DFT results

wurtzite AlN (P63mc), Tc incorporated on the Al sublattice, charge -2, spin 2, about Cs symmetry, nucleus: N with 3 Al at 1.81 to 1.82 Å and 1 Tc at 2.28 Å, 2.28 Å from the atom with the most spin, mean of 2 alike / DD-PBE0 on HSE06 geometries / isotropic ¹⁴N hyperfine coupling a 3.41 MHz / axial ¹⁴N hyperfine coupling b (A∥ = a + 2b) -0.40 MHz / quadrupole coupling eQVzz/h of ¹⁴N -0.49 MHz / net spin on the atom (in its Voronoi cell) 0.102 electrons